Calculated properties

Ag2Au2SeS [Pm] by WC (remark: doubtful: it includes the strain energy of another functional's geometry) -> ΔE_mix vs. P21/m AgAuS and P21/m AgAuSe 4.093 meV atom⁻¹